Calculated properties

[SevenNet-l3i5 (machine-learned potential)] (101̄0) Al2 B6 Mg1 surface (P6/mmm), 18.2-Å-thick slab: specific surface energy = 2.3 J m-2
[r2SCAN] Au3Sn2Sb (C2/c), (010) surface, 8.5 Å film: specific surface energy = 0.7 J m-2
[r2SCAN] (100) Hf2 Mo1 Si2 surface (P4/mbm), 13.2-Å-thick slab: specific surface energy = 2.7 J m-2
[PBEsol] (100) La1 Nb1 O1 P1 surface (P4/nmm), 10.0-Å-thick slab: specific surface energy = 1.5 J m-2
[PBEsol] TaRu5Si4 (P4/mmm), (110) surface, 4.1 Å film: specific surface energy = 2.3 J m-2
[PBEsol] TaRh2Al (P4/mmm), (110) surface, 8.1 Å film: specific surface energy = 2.6 J m-2
[r2SCAN] (100) Co1 Ge2 Zr3 surface (Pnma), 5.3-Å-thick slab: specific surface energy = 1.8 J m-2
[r2SCAN+D3(BJ)-ATM] (100) Be3 O4 Zn1 surface (I4̄2m), 4.0-Å-thick slab: specific surface energy = 3.3 J m-2
[HSEsol] ScCo4Sn2Ge4 (I-42m), (001) surface, 12.4 Å film (remark: doubtful: it includes the strain energy of another functional's geometry): specific surface energy = 1.7 J m-2
[PBEsol+D3(BJ)] BeCdSSe (P3m1), (11-20) surface, 13.3 Å film (remark: doubtful: it includes the strain energy of another functional's geometry): specific surface energy = 0.4 J m-2
[SevenNet-0+D3(BJ) (machine-learned potential)] (010) Cd2 Cs2 O1 Se2 surface (C2/m), 6.5-Å-thick slab: specific surface energy = 0.4 J m-2
[PBEsol] (001) Co8 Mo1 surface (I4/mmm), 5.2-Å-thick slab: specific surface energy = 3.1 J m-2
[PBEsol] (010) Au1 Se3 Sr1 Y1 surface (P2₁/m), 10.2-Å-thick slab: specific surface energy = 0.7 J m-2
[r2SCAN] (001) Au3 Pd1 Sn6 surface (P2₁/c), 14.4-Å-thick slab (remark: doubtful: the cells may differ in a second way, such as a distortion that only some of them made, so their differences needn't come from the stated change): specific surface energy = 0.7 J m-2
[WC] (001) Pd4 W1 surface (I4/m), 5.7-Å-thick slab (remark: doubtful: it includes the strain energy of another functional's geometry): specific surface energy = 2.5 J m-2
[MS1] YScPd (Pnma), (001) surface, 4.2 Å film (remark: doubtful: it includes the strain energy of another functional's geometry): specific surface energy = 1.0 J m-2
[LDA] (112̄0) Ni6 Pd1 surface (R3̄m), 3.8-Å-thick slab (remark: doubtful: it includes the strain energy of another functional's geometry): specific surface energy = 2.9 J m-2
[PBEsol] BaAu2Al3 (C2/m), (110) surface, 8.4 Å film: specific surface energy = 1.0 J m-2
[PBEsol] (112̄0) Cd2 P2 Ra1 surface (P3̄m1), 11.0-Å-thick slab: specific surface energy = 0.6 J m-2
[HSE06] (110) ζ-Fe2N-type CV₂ surface, 10.6-Å-thick slab (remark: doubtful: it includes the strain energy of another functional's geometry): specific surface energy = 3.4 J m-2
[r2SCAN] ZrTiGe (I4/mmm), (001) surface, 7.4 Å film: specific surface energy = 1.7 J m-2
[r2SCAN+rVV10] MgYNi2Si2 (P-3m1), (10-10) surface, 10.5 Å film (remark: doubtful: it includes the strain energy of another functional's geometry): specific surface energy = 2.3 J m-2
[LDA] (110) Fe1 Ir2 Mg1 surface (Fm3̄m), 8.5-Å-thick slab (remark: doubtful: it includes the strain energy of another functional's geometry): specific surface energy = 2.6 J m-2
[MACE-MPA-0 (machine-learned potential)] LaCu2InO4 (P-3m1), (11-20) surface, 7.2 Å film: specific surface energy = 0.6 J m-2